AlN(10-10) with each surface Al terminated by one F and each surface N by one H, etch step *NH + HBr(g) → Br (on 1 Al) + *NH-H (HBr splitting its H-Br bond), computational cell spanning 0.93 nm² in the surface plane by r2SCAN+rVV10 → N-H distance at the transition state (a bond that the reaction forms) 1.14 Å, Br-H distance at the transition state (a bond that the reaction breaks) 1.83 Å